Calculated properties

With optB86b-vdW+SOC, we obtain for a sheet of rhombohedral Ag2MoBr6 (space group R-3) (2-layer) a work function of 6.01 eV.
With DFT (LDA), we obtain for the (11-20) trigonal TaWMo2C4 surface (space group P3m1) (5.8 Å thick film) a work function of 4.54 eV.
Calculations on the (11-20) trigonal Sr6Pt2Au surface (space group P-31m) (7.4 Å thick film) with DFT-HSE06 yield a work function of 2.54 eV.
With r2SCAN-L, we obtain for the (10-10) hexagonal SrAu2In surface (space group P63/mmc) (12.4 Å thick film) a work function of 3.12 eV.
Calculations on the (010) orthorhombic La2NiSb surface (space group Pnma) (9.0 Å thick film) with DFT-HSE06 yield a work function of 3.05 eV.
With HSE03, we obtain for the (110) tetragonal MgMo4Ir5 surface (space group P4/mmm) (3.9 Å thick film) a work function of 4.57 eV.
With HSE03, we obtain for the (010) surface of La3Au4Sn2 (space group C2/m) (9.4 Å film) a work function of 3.54 eV.
With DFT-HSE06, we obtain for the (100) orthorhombic ScAlGe surface (space group Cmcm) (3.9 Å thick film) (remark: doubtful) a work function of 3.76 eV.
With r2SCAN+rVV10, we obtain for the (110) surface of RuFeIrSi (space group F-43m) (8.3 Å film) a work function of 4.99 eV.
With DFT-HSE06, we obtain for the (100) tetragonal PtCu3 surface (space group I4/mmm) (7.4 Å thick film) (remark: doubtful) a work function of 4.74 eV.
With r2SCAN+SOC, we obtain for the (0001) surface of Ba3Sr3Ca (space group P63/m) (13.7 Å film) a work function of 2.56 eV.
With DFT-PBEsol, we obtain for the (100) tetragonal Ti3Ru4Al surface (space group I4/mmm) (8.6 Å thick film) a work function of 4.66 eV.